Simulation summary

ionizing electron–SnH(NH2) collision producing SnH + NH2⁺ + 2e in the gas phase by ωB97M-V//ωB97X-D3(BJ) (remark: not checked against measurements) => thermochemical threshold energy at 0 K 14.28 eV
dissociative electron capture by gaseous TiF4 to give TiF3 + F⁻ by PBE0-D3(BJ)//ωB97X-D3(BJ) (remark: not checked against measurements) => thermochemical threshold energy at 0 K 2.37 eV
formation of the CF3⁺/SiF2⁻ ion pair in electron collisions with free Si(CF3)F2 molecules by ωB97M-V//ωB97X-D3(BJ) (remark: not checked against measurements) => thermochemical threshold energy at 0 K 10.01 eV
gas-phase dissociative electron attachment e⁻ + AlMe2(OPh) → AlMe2⁻ + OPh by ωB97M-V//ωB97X-D3(BJ) (remark: not checked against measurements) => thermochemical threshold energy at 0 K 3.51 eV
the gas-phase dissociative electron attachment e⁻ + BuPO3H2 → CH3CH2CH2CH2PO2OH⁻ + H, parent molecule: butylphosphonic acid by r2SCAN-D4//ωB97X-D3(BJ) (remark: not checked against measurements) => thermochemical threshold energy at 0 K 0.78 eV
gas-phase dissociative ionization e⁻ + SiMe3(NHSiMe3) → SiMe2(NHSiMe3)⁺ + CH3 + 2 e⁻ by CCSD(T)//ωB97X-D3(BJ) (remark: not checked against measurements) => thermochemical threshold energy at 0 K 9.39 eV
the gas-phase ion-pair formation e⁻ + SbOBr3 → SbBr3⁺ + O⁻ + e⁻ by B2GP-PLYP-D3(BJ)//ωB97X-D3(BJ) (remark: not checked against measurements) => thermochemical threshold energy at 0 K 10.67 eV
gas-phase ion-pair formation e⁻ + Al(tBu)2 → Al(tBu)⁺ + tBu⁻ + e⁻ by PBE0-D3(BJ)//ωB97X-D3(BJ) (remark: not checked against measurements) => thermochemical threshold energy at 0 K 8.41 eV
the gas-phase dissociative ionization e⁻ + MgCl(OiPr) → Mg(OiPr)⁺ (rearranged) + Cl + 2 e⁻ by ωB97M-V//ωB97X-D3(BJ) (remark: not checked against measurements) => thermochemical threshold energy at 0 K 11.89 eV
gas-phase ion-pair dissociation e⁻ + CFI3 → CFI2⁺ + I⁻ + e⁻ by r2SCAN-D4//ωB97X-D3(BJ) (remark: not checked against measurements) => thermochemical threshold energy at 0 K 6.30 eV
gas-phase dissociative ionization e⁻ + SiMe3Et → SiMe2Et⁺ + CH3 + 2 e⁻ by CCSD(T)//ωB97X-D3(BJ) (remark: not checked against measurements) => thermochemical threshold energy at 0 K 10.11 eV
gas-phase dissociative electron attachment e⁻ + AsH2Ph → AsHPh + H⁻ by B2GP-PLYP-D3(BJ)//ωB97X-D3(BJ) (remark: not checked against measurements) => thermochemical threshold energy at 0 K 2.42 eV
the gas-phase dissociative ionization e⁻ + AsF2Br → AsFBr + F⁺ + 2 e⁻ by r2SCAN-D4//ωB97X-D3(BJ) (remark: not checked against measurements) => thermochemical threshold energy at 0 K 22.20 eV
ionizing electron–Cu(NH2)2 collision in the gas phase that yields the Cu(NH2) cation, a neutral NH2 fragment and 2 free electrons by B2GP-PLYP-D3(BJ)//ωB97X-D3(BJ) (remark: not checked against measurements; the double hybrid and the other functionals disagree) => thermochemical threshold energy at 0 K 9.86 eV
gas-phase electron-impact dissociative ionization e + PO2H → P(O)H⁺ + O + 2e by PBE0-D3(BJ)//ωB97X-D3(BJ) (remark: not checked against measurements) => thermochemical threshold energy at 0 K 15.98 eV
the gas-phase dissociative electron attachment e⁻ + SiMe3Cl → SiMe2Cl⁻ + CH3 by r2SCAN-D4//ωB97X-D3(BJ) (remark: not checked against measurements) => thermochemical threshold energy at 0 K 2.33 eV